Calculated properties

* ZrVAl6 (P4/mmm, No. 123), shear strain of +2.25% between the [110] and [001] directions: DFT (PBEsol) electronic DOS in a window of about ±0.2 eV centered on the Fermi energy 0.633 states/eV per atom, spin polarization around the Fermi energy 31.35 %, maximum atom-resolved spin moment 1.298 μ_B, strain energy 2.181 meV atom⁻¹, stress in shear 1.959 GPa
* CdInTeSe (P4/mmm, No. 123), +4.5% strain applied along the [110] axis: PBE+rVV10L electronic DOS in a window of about ±0.2 eV centered on the Fermi energy 0.233 states/eV per atom, average Fermi velocity 10.84 10⁵ m/s
* Cu6AlGe (Pmm2, No. 25), under biaxial strain of -2% in the (100) plane: DFT (PBEsol) electronic DOS in a window of about ±0.2 eV centered on the Fermi energy 0.275 states/eV per atom, strain energy 8.824 meV atom⁻¹, half-trace of the in-plane stress tensor (compression negative) -6.276 GPa
* ZrTaSi4 (F222): rSCAN electronic DOS in a window of about ±0.2 eV centered on the Fermi energy 0.205 states/eV per atom
* TiTaN2 (P3m1, No. 156), under biaxial strain of +0.8% in the (0001) plane: DFT (PBEsol) electronic DOS in a window of about ±0.2 eV centered on the Fermi energy 0.680 states/eV per atom, average Fermi velocity 2.844 10⁵ m/s, strain energy 0.913 meV atom⁻¹, half-trace of the in-plane stress tensor (compression negative) 1.992 GPa
* NbMo2CN2 (P-6m2, No. 187), under biaxial strain of +1% in the (11-20) plane, other dimensions fixed: DFT (PBEsol) electronic DOS in a window of about ±0.2 eV centered on the Fermi energy 0.302 states/eV per atom, strain energy 5.553 meV atom⁻¹, half-trace of the in-plane stress tensor (compression negative) 8.854 GPa
* MoRe (Cmmm, No. 65): r2SCAN meta-GGA electronic DOS in a window of about ±0.2 eV centered on the Fermi energy 0.840 states/eV per atom, average Fermi velocity 7.346 10⁵ m/s
* Ge2Ga2Te5 (P-3m1, No. 164), under biaxial strain of +1% in the (0001) plane: DFT-LDA (remark: doubtful) electronic DOS in a window of about ±0.2 eV centered on the Fermi energy 0.380 states/eV per atom, strain energy 1.419 meV atom⁻¹